Simulation summary

Crystal	Space group	Case	Functional	Remark	Electronic density of states near the Fermi level (within about 0.4 eV) [states/eV per atom]
lanthanum nickel gold arsenide La2Ni3AuAs4	P-4m2	neutral nickel on the gold site, 40-site supercell	rSCAN	-	0.449
intermetallic YbCoIn5	P4/mmm	lead-on-indium substitution (12-fold site), sublattice concentration 1/20	DFT-HSE06	doubtful	0.342